A (11-20) slab of trigonal Ge2SiC in P3m1, no. 156 (d_slab = 7.2 Å) was studied in PBE, where its specific surface energy equals 0.61 J m-2.
Within PBE+D3, the (110) surface of LiH in Fm-3m (5.6 Å film) is found to have a VBM depth below vacuum of 4.45 eV.
Within vdW-DF-cx, tetragonal Li4BaP2 in I4_1/amd, no. 141 is found to have a mh* (harmonic average over directions) of 2.975 m0.
trigonal ordered Ga0.5Al0.5As in P3m1, no. 156 was studied in HSEsol, where its theoretical minimum direct band gap equals 1.733 eV.
Within PBE, the Mo_Ta defect (7-fold site) in orthorhombic TaNbO5 in Pmm2, no. 25 (site fraction 1/4) is found to have a lattice constant a of 3.850 Å, a b-axis length of 7.416 Å, a c-axis length of 6.200 Å, a mean distance between the dopant and its 7 nearest neighbours of 2.063 Å and a relative change in volume per atom of -0.379 %.
A (10-11) slab of hcp Cu (d_slab = 9.8 Å) was studied in SCAN, where its DOS within ~0.2 eV of EF equals 0.338 states/eV per atom.
The P_B defect (site 3 of 3) in ω-WB2 (site fraction 1/32) was studied in PBEsol, where its DOS within ~0.4 eV of EF equals 0.292 states/eV per atom.
A (010) slab of orthorhombic Ga2AlAs2Sb in Imm2, no. 44 (d_slab = 4.1 Å) was studied in LAK, where its VBM depth below vacuum equals 5.09 eV.
Within r2SCAN, a (010) slab of orthorhombic RbCuBr3 in Pbcn, no. 60 (d_slab = 12.2 Å) (remark: not the ground state; doubtful: it includes the strain energy of another functional's geometry) is found to have a specific surface energy of 0.10 J m-2.
Within r2SCAN, V substituting for W in WMoN2 in P-3m1 (1 in 9) is found to have a substitutional energy of -2.02 eV.
Within LDA, a (010) slab of orthorhombic WP2 (d_slab = 16.6 Å) is found to have a work function of 5.14 eV.
A (001) slab of reidite (ZrSiO4) in I4_1/a, no. 88 (d_slab = 5.2 Å) was studied in HSE06@PBE, where its VBM depth below vacuum equals 8.69 eV.
Within PBEsol, a (100) slab of tetragonal TiWO4 in I-4m2, no. 119 (d_slab = 5.8 Å) is found to have a DOS within ~0.2 eV of EF of 0.505 states/eV per atom.
In experiments on bulk MgSe (zincblende, F-43m), the band gap is 4.0 eV. Within HSE06@PBE, a (10-10) slab of B4 MgSe (d_slab = 14.6 Å) is found to have a theoretical VBM–CBM gap of 3.55 eV.
A (11-20) slab of hexagonal BiPd in P6_3/mmc, no. 194 (d_slab = 6.5 Å) was studied in PBE, where its mean nearest-neighbour distance equals 2.803 Å, its extent of the slab's atomic coordinates along the surface normal equals 4.265 Å and its minimum nearest-neighbour distance equals 2.768 Å.
Within r²SCAN+D3(BJ), an atomically thin sheet of hexagonal GaS in P6_3mc, no. 186 (2L) is found to have an EA of 3.83 eV.
Within r2SCAN, a (110) slab of CsCl-type CoAl (d_slab = 5.9 Å) (remark: doubtful: it includes the strain energy of another functional's geometry) is found to have a specific surface energy of 2.48 J m-2.
The S_i⁰ defect in trigonal Mg6S5Se in P3m1, no. 156 (calculated in a cell of 36 atoms) was studied in HSE06@PBE, where its theoretical widest band gap in the vicinity of the Fermi level equals 3.298 eV and its theoretical occupied-unoccupied gap equals 3.298 eV.
The Co_Si⁰ defect in tetragonal CoNiSi4 in P4/mmm, no. 123 (24-atom host supercell, chemical potentials taken from the elemental phases) was studied in MACE-MPA-0 (machine-learned potential), where its formation enthalpy equals 0.61 eV.
Within PBEsol, InAlPSb in Cm (under +2.25% of biaxial strain in the (11-20) plane (on the ordered crystal's own axes)) is found to have a lattice constant a of 7.523 Å, a b-axis length of 4.187 Å and a c-axis length of 7.124 Å.
A (010) slab of monoclinic In2Al2N3P in Cm, no. 8 (d_slab = 5.3 Å) was studied in PBEsol, where its VBM depth below vacuum equals 5.33 eV.
Within PET-OMAD-S (machine-learned potential), orthorhombic YScInN3 in Imm2, no. 44 is found to have a bulk elastic modulus of 171 GPa.
The In_Mg defect in rhombohedral MgCu2 in R-3m, no. 166 (doped at 1 in 8, biaxially strained by -1.5% in the (111) plane) was studied in PBEsol, where its lattice constant a equals 4.835 Å, its c-axis length equals 12.16 Å, its mean distance between the dopant and its 16 nearest neighbours equals 2.903 Å and its relative change in volume per atom equals -0.025 %.
The P_Ge defect in trigonal Si2CGe in P3m1, no. 156 (site fraction 1/9) was studied in PBEsol, where its lattice constant a equals 3.413 Å, its c-axis length equals 5.900 Å, its mean distance between the dopant and its 4 nearest neighbours equals 2.244 Å and its relative change in volume per atom equals -0.835 %.